Simulation summary

crystal; space group; system; theory; remark; result
Ba2Pt3; No. 15; neutral Pt_{i} center, 30-atom cell, Ba-rich; BEEF-vdW; doubtful: it includes the strain energy of another functional's geometry; E_form 2.91 eV
TaNbN2; P-62m; (10-10) surface, 10.3 Å film; GGA-PBEsol; -; WF 4.31 eV
TiIr2Ga; P4/mmm; Hf substituting for Ti, 1 in 8; GGA-PBEsol; -; ΔE_sub -0.08 eV
V3GaN; No. 63; -; GGA-PBEsol; -; density of states within about 0.4 eV of the Fermi energy 0.770 states/eV per atom
YGe; No. 62; Al_{Ge} center, 1 in 16; r²SCAN+SOC; -; density of states within about 0.4 eV of the Fermi energy 0.459 states/eV per atom
UB2O6; C2/c; sheet, 1 layer; MACE-MPA-0+D3(BJ) (machine-learned potential); -; cleaving energy 0.37 J/m^2
RaMg2S3; Immm; -; DD-r²SCANH; -; "calculated largest gap near EF 3.931 eV; calculated energy separation between the highest filled and lowest empty states 3.931 eV"
InSbSeTe2; No. 166; 2D form, 1 layer; r²SCAN+rVV10; doubtful; conduction band minimum below the vacuum level 4.87 eV
Si5C3; No. 121; neutral V_{C} center (site 2 of 2), 40-atom cell; HSE; -; "calculated largest gap near EF 0.757 eV; calculated energy separation between the highest filled and lowest empty states 0.757 eV"
Sn2NiF6; No. 147; -; rVV10; -; average electron effective mass 2.62 m_e
Ag2In2GeO6; No. 12; -; MACE-MPA-0 (machine-learned potential); -; cell volume per atom 15.6 A^3/atom
Zr2TiSnO8; No. 51; -; rigid-ion Morse (force field); -; cell volume per atom 12.1 A^3/atom
VPt8; I4/mmm; -; GGA-PBEsol; -; bulk modulus B 287 GPa
BeZn3SeTe3; No. 8; -; r²SCAN; -; direction-averaged hole mass mh (harmonic mean) 0.350 m_e
LiNbOsSn; F-43m; (110) surface, 8.9 Å film; HISS; doubtful: it includes the strain energy of another functional's geometry; specific surface energy 2.38 J/m^2
CsTiSe2; C2/c; -; SevenNet-0 (machine-learned potential); -; bulk modulus B 12 GPa